Calculated properties

Al(CH3CH(CH2)CH3)3 adsorbed on Al/Ni-terminated NiAl(110) precovered with 12.2 Al per nm², in-plane cell area 1.64 nm² by r2SCAN+rVV10//rev-vdW-DF2 (remark: the same calculation in rev-vdW-DF2 missed its lab check on clean surfaces; an adsorbed state may be short-lived) => change in adsorption energy relative to the clean surface (positive = weaker binding) 0.12 eV
an isolated pair of neutral La and Ir atoms, lowest electronic state found, head-on collision, by centre-of-mass energy by scalar-relativistic ωB97M-V (remark: not checked against measurements; lacks spin-orbit coupling, which matters here) => turning-point distance for a collision energy of 1 eV 1.737 angstrom, turning-point distance for a collision energy of 3 eV 1.699 angstrom, turning-point distance for a collision energy of 10 eV 1.604 angstrom, turning-point distance for a collision energy of 30 eV 1.453 angstrom, turning-point distance for a collision energy of 100 eV 1.233 angstrom, turning-point distance for a collision energy of 300 eV 1.013 angstrom
single gas-phase pair of neutral Mo and Au atoms, lowest-lying state found, unrestricted orbitals by scalar-relativistic r2SCAN => ⟨S²⟩ value at R = 1.4 Å 3.76, ⟨S²⟩ value at R = 1.5 Å 8.76, ⟨S²⟩ value at R = 1.6 Å 8.77, ⟨S²⟩ value at R = 1.8 Å 8.77, ⟨S²⟩ value at R = 2 Å 8.77, ⟨S²⟩ value at R = 2.2 Å 8.78
TiN (titanium mononitride) (Fm$\bar{3}$m, cubic), free-standing [110] NW (diameter 0.49 nm), 6-atom Ti$_3$N$_3$ repeat unit by RPBE on rescaled r2SCAN geometries => maximum magnetic moment per atomic site 0.49 μ_B, algebraically smallest magnetic moment on any atom (largest moment defined as positive) -0.03 μ_B, net magnetic moment per 6-atom cell (sum of atomic moments) 0.90 μ_B
adsorbed Co(c-CCHCHCHCH)(CO)$_2$ on Co(0001) by optB88-vdW//rev-vdW-DF2 (remark: the same calculation in rev-vdW-DF2 missed its lab check; some starts fell apart, so it may be short-lived) => formation energy taking Co(s), CH$_4$(g), H$_2$O(g) and H$_2$(g) as the reference states 7.62 eV
second transition state in the aqueous cleavage of the Si-C bond of SiF3-CH3 (a cluster model of a low-k organosilicate) by acid hydrolysis with H3O⁺, 6 further explicit waters, etchant at 1 mol/L, associative path; at this point: Si-C breaks and H transfer by ωB97M-V/SMD//B3LYP-D4 => Si-C WBO (bond to leaving group) 0.43, intrinsic atomic orbital (IAO) charge on the Si center 1.99 e, IAO charge q(C) of the leaving atom -0.87 e
Si(100)-(2×1), with one H on each dimer atom, HfCl4 adsorbed on a full inhibitor layer of butylphosphonic acid (bound by BuPO3H2 + H* → PC4H10O3* + H2; 5.1 per nm²), 1.18 nm² cell, gas at 10 Pa by transition-state theory on optB88-vdW//r2SCAN+rVV10 (remark: not checked against measurements; with estimated vibrations) => log10(equilibrium coverage) of the molecularly adsorbed species at 250 °C, as a fraction of sites and with reactions neglected -6.9
InGaZnO$_4$ (IGZO) (P2/m, monoclinic), Ca at an interstitial site (Ca$_\text{i}$), ordered cations, minimum-energy point on the diffusion path by DFT (PBEsol) (remark: a rival form or path lies close; not checked against measurements) => P$_{min}$ (q = +2, E$_F$ at VBM), lowest principal value of the elastic dipole tensor P$_{ij}$ (P > 0 for expansion) 15.5 eV, middle eigenvalue of the elastic dipole tensor, charge state +2, E$_F$ at the valence band maximum (positive for lattice expansion) 25.1 eV, maximum eigenvalue of the elastic dipole tensor P$_{ij}$ for q = +2 and E$_F$ = E$_{VBM}$ (positive = expansive) 40.7 eV
3C-SiC (space group F-43m) doped with 3.0×10²¹ cm⁻³ Bi occupying 6.25% of the C sites, without spin-orbit coupling, periodic arrangement of neutral dopant atoms, undoped bulk r2SCAN cell dimensions by HSE06 on r2SCAN geometries (remark: not checked against measurements; its carriers are neither clearly free nor bound; the valence band edge is ill-defined) => calculated mean energy of the Bi p level in the gap (above the valence band edge) 0.31 eV, calculated bottom of the Bi p level in the gap (above the valence band edge) 0.25 eV, calculated top of the Bi p level in the gap (above the valence band edge) 0.39 eV, electron occupancy of the Bi p-derived defect level in the gap 100 %, share on Bi of the Bi p level in the gap 33 %
baddeleyite-type hafnium dioxide, interstitial vanadium diffusion, path: the lowest for long-range travel along one line, charge +2 by hybrid DFT (HSE06) (remark: a rival form or path lies close; not checked against measurements) => pressure derivative of the migration barrier, dE_m/dP 9.3 Å3
GaP (gallium(III) phosphide) (F$\bar{4}$3m, cubic), Mn solute atom at an Ga lattice site, coherent TB on (111),, rotational twin, charge state -1 by DFT (r2SCAN) (remark: not checked against measurements) => dopant segregation energy at the site closest to the fault plane, taken from the side of the polar fault with the lower dopant energy, negative values meaning segregation is favored -0.019 eV
zinc-blende ZnSe, As on the Se site (As$_\text{Se}$) by DFT (r2SCAN) => number of unpaired electrons (q = 0) 1, number of unpaired electrons (q = -1) 0.0
RuCp2 adsorbed on chlorinated rutile TiO2(110), with 2.6 terminal Cl and 2.6 bridging Cl per nm², molecular adsorption, coverage 0.87 nm⁻² by r2SCAN+rVV10 (remark: the gap nearly closes, so it's sensitive to the cell and method) => adsorption-induced deformation energy of the surface 0.10 eV, adsorbate preparation energy 0.08 eV, interaction energy between the distorted adsorbate and distorted surface -1.11 eV, E$_{ads}$,nl (nonlocal dispersion part of the adsorption energy) -0.62 eV
In-doped zinc-blende GaN (25% of cations replaced), zero external stress, random alloy modelled by one Ga$_{36}$In$_{12}$N$_{48}$ SQS by HSE06 on r2SCAN+rVV10 geometries (remark: not checked against measurements) => E$_{VBM}$ − E$_{VBM}$(wurtzite), aligned at the anions 0.01 eV, conduction band edge position relative to the wurtzite conduction band edge, aligned at the anions -0.18 eV
gaseous AlMe(OEt), name: ethoxo(methyl)aluminium by ωB97M-V without VV10//ωB97X-D3(BJ) => μ$_{tot}$ 0.57 D
low-cristobalite SiO$_2$ (101) facet terminated by single silanols at 4.9/nm², C atom (in C6H18N3O3Sn; bonded to 3 H and N; one of 5 alike) of the adsorbed product of the step O-Sn(NMe2)3* + O3 → O-Sn(NMe2)2(NMeCH2-OOOH)* (earlier: Sn(NMe2)4 binds at O-H and loses NMe2 as HNMe2), θ = 0.61 nm⁻² by HSE06 ΔSCF on r2SCAN+rVV10 geometries (remark: not checked against measurements; the product may have lower forms) => C 1s core-electron binding energy shift (ΔCEBE) relative to C attached to 3 H and one N in gaseous Sn(N(CH3)2)4 0.43 eV
TS geometry for migration of atomic nitrogen into the RuAl(100) surface terminated by Al, the most weakly bound atom of an adsorbed layer of 9.8 N atoms/nm² (7 per cell), with the others left on the surface, between its most stable site up to 2.15 Å deep and that 2.15 to 4.3 Å deep by rev-vdW-DF2 (remark: the saddle leads to a state with another adatom moved) => lower of the two N vibrational frequencies perpendicular to the path (host atoms fixed) 422 1/cm, higher frequency of the two N modes orthogonal to the reaction coordinate in a rigid host 833 1/cm
hydroxylated bixbyite-type In$_2$O$_3$(111) (3.4 bridging OH nm⁻²), band of the skeletal bend at OH bonded to three In (mixed with the skeletal bend at In bonded to six O; one mode per cell) at the reacting site after the step O-H* + HfCl4 → O-HfCl3* + HCl, in-plane cell area of 1.8 nm² by r2SCAN+rVV10 (remark: such values missed their lab check in r2SCAN+rVV10; the product may have lower forms; less sure, as it couples to atoms that were held) => harmonic normal-mode frequency 396 1/cm, harmonic wavenumber ν̃ of the deuterated analogue (D instead of H) 382 1/cm
unmodified copper (111), ordered monolayer of the sulfonic acid C10H5F17O3S (R-SO3H → RSO3* + ½ H2, R = 1H,1H,2H,2H-perfluorodecyl), molecular coverage 2.6 nm⁻², 1 per periodic cell by optB88-vdW on rev-vdW-DF2 geometries (remark: not checked against measurements) => reaction energy per molecule relative to the uncoated surface and gas-phase molecules (negative = favorable) -2.04 eV
wurtzite AlN with Sc on 8.33% of the cation sites, (0001) film at -2% biaxial strain, one quasi-random Al44Sc4N48 cell, lowest unconstrained path found for polarization reversal in 48 formula units by DFT (PBEsol) (remark: not checked against measurements) => activation barrier for ferroelectric switching 85.9 meV per formula unit
Al(CH3CH(CH2)CH3)2(CH2CHCH2) adsorbed on Al/Ir-terminated IrAl(110) by rev-vdW-DF2 (remark: this method missed its lab check on binding energies; a pose with a barely broken bond is lower; some starts fell apart, so it may be short-lived) => harmonic free energy of adsorption at 10 Pa and 200 °C -1.32 eV, harmonic free energy of adsorption at 10 Pa and 300 °C -0.98 eV, harmonic free energy of adsorption at 10 Pa and 400 °C -0.64 eV
short-circuited Ru(0001)/Hf$_{0.5}$Zr$_{0.5}$O$_2$(111)/Ru(0001) capacitor with a polar Pca2_1 film, film thickness 10 cation planes, ordered cation arrangement, misfit strain taken up by hcp Ru, sharp interfaces, no domain walls, P measured from cubic fluorite by HSE06 band edges on the r2SCAN+rVV10 line-up (remark: this method missed its lab check) => electron Schottky barrier height with polarization pointing away from the interface 2.25 eV, electron Schottky barrier height with polarization pointing toward the interface 2.48 eV, hole barrier Φ$_h$ at the interface with negative bound polarization charge 3.50 eV, hole SBH at the interface on the head side of the polarization vector 3.26 eV
the first transition state in the aqueous cleavage of the Si-P bond of SiH2(OH)-PH2 (a cluster model of phosphorus-doped silicon) by OH⁻, 3 further explicit waters, etchant at 1 mol/L, associative path; at this point: Si-O forms by ωB97M-V/SMD//B3LYP-D4 => Si-P WBO (bond to leaving group) 0.94, intrinsic atomic orbital (IAO) charge on the Si center 1.01 e, IAO charge q(P) of the leaving atom -0.19 e, bond order (Wiberg) of the nascent Si–O bond 0.08
borosilicate glass with an atomic ratio B:Si = 4:15 (modeled as Si$_{30}$B$_8$O$_{72}$), reaction B-O + NH3 → B-NH2 + H-O of one molecule with one B-O bond, one representative bond, r = 1.36 Å, attacked atom B (neighbors O ×3), leaving atom O (neighbors B ×1, Si ×1, bond angle 145°) by rev-vdW-DF2 on r2SCAN+rVV10 geometries (remark: barely checked against measurements; the glass is a bond-switching model; probably about 0.2 eV too low, to judge by coupled cluster on molecules) => transition-state energy relative to the gas-phase molecule and pristine glass 0.79 eV
amorphous InGaO_x (In/Ga = 1/1), Ga atom (bonded to 4 O; 3.24 Å from the defect) at interstitial H (charge -1; as a hydroxyl; nearest metals In at 2.4 Å, Ga at 2.5 Å, In at 2.5 Å, In at 2.7 Å and Ga at 3.0 Å) by LAK on r2SCAN geometries (remark: such values missed their lab check; a learned potential made the glass; metals trap two of the electrons, and in HSE06 such forms are almost never as stable as charge +1; includes a lasting rearrangement of the glass) => NQCC C_Q for Ga-71 -6.9 MHz
the reaction cyclo[CH2CH2CH2CH2CH2CH2CH2CH2]* → cyclo[CH2CH2CH2CH2CH2CH2CH2CH]* + H* on Ir(111) by rev-vdW-DF2 (remark: this method missed its lab check) => energy barrier for the surface reaction from the adsorbed initial state 0.62 eV, TS energy vs. gas-phase reactant -0.20 eV
electron-impact ion-pair formation from gas-phase GeF$_3$(NH$_2$) producing GeF$_3$⁻ and NH$_2$⁺ by B2GP-PLYP-D3(BJ)//ωB97X-D3(BJ) (remark: not checked against measurements) => 0 K thermochemical threshold energy 11.21 eV
NO adsorbed on Si-terminated tetragonal WSi2(112) by RPBE//rev-vdW-DF2 (remark: the same calculation in rev-vdW-DF2 missed its lab check; the surface itself rearranges) => surface binding energy of the adsorbate, E$_b$ (negative if bound) -1.87 eV, formation energy w.r.t. NH$_3$(g) + H$_2$O(g) + H$_2$(g) 2.23 eV
amorphous InGaO_x (In/Ga = 1/5), O atom (bonded to 1 In and 2 Ga; 2.72 Å from the defect) at an O vacancy (charge 0; the missing O was bonded to 1 In and 3 Ga; nearest metals Ga at 1.3 Å, In at 2.2 Å, Ga at 2.4 Å, Ga at 3.0 Å and In at 3.5 Å) by DFT (r2SCAN) (remark: not checked against measurements; a learned potential made the glass; with the core hole its sign may differ) => initial-state chemical shift of the O 1s binding energy from its mean in the defect-free film 0.01 eV, initial-state contribution to the O 1s binding energy shift, referenced to the same atom with no defect present -0.22 eV
an isolated pair of neutral Si and Ar atoms, lowest electronic state found, head-on collision, by centre-of-mass energy by scalar-relativistic MP2 (remark: not checked against measurements) => turning-point distance for a collision energy of 1 eV 2.122 angstrom, turning-point distance for a collision energy of 3 eV 1.821 angstrom, turning-point distance for a collision energy of 10 eV 1.507 angstrom, turning-point distance for a collision energy of 30 eV 1.239 angstrom, turning-point distance for a collision energy of 100 eV 0.942 angstrom, turning-point distance for a collision energy of 300 eV 0.651 angstrom
La-Ta co-doped m-ZrO$_2$ (P21/c), 6.25 cat% La and 6.25 cat% Ta, zero external stress, random alloy modelled by one Zr$_{28}$La$_2$Ta$_2$O$_{64}$ SQS by DFT-LDA (remark: not checked against measurements) => smallest pseudocubic lattice constant 5.113 angstrom, pseudocubic lattice parameter b$_{pc}$, with a$_{pc}$ ≤ b$_{pc}$ ≤ c$_{pc}$ 5.212 angstrom, maximum pseudocubic lattice parameter 5.248 angstrom
substitutional Sn on the W site in amorphous W$_4$N, averaged over sites by DFT (r2SCAN) (remark: not checked against measurements; a learned potential made the glass; only 1 site gave a value; sites were chosen for an easy hop of the host's atom) => E$_m$ (hop into adjacent W vacancy) 0.50 eV, ΔQ relative to W self-diffusion (ΔE$_m$ − E$_b$, vacancy mechanism, E$_b$ > 0 for attraction) -1.65 eV